| Formula | Space group | System | Theory | Remark | Result |
|---|---|---|---|---|---|
| Ba2LaRhO6 | Fm-3m | Cl substituting for O (Cl_O), 1 of 18 replaced | PBEsol | doubtful: two programs disagree under PBEsol | N(E) within ~0.4 eV of EF 0.424 states/eV per atom; degree of spin polarisation around EF -48.49 %; total spin magnetic moment of the cell 4.996 μ_B |
| A15 Cr3Ge | - | - | r²SCAN+SOC | - | N(E) within ~0.4 eV of EF 0.717 states/eV per atom |